Calculated properties

We ran r2SCAN meta-GGA on Heusler InPd₂Sc and found that its volume is 18 Å³ per atom.